DFT results

A (110)-oriented surface of Sc3PdNi2 (P4/mmm, No. 123) (8.9 Å thick) was studied in hybrid DFT (HSE06), where its E_vac − E_F equals 3.52 eV.

A (11-20)-oriented surface of PtAg3 (R-3m, No. 166) (7.0 Å thick) was studied in DFT (PBEsol), where its E_vac − E_F equals 4.50 eV.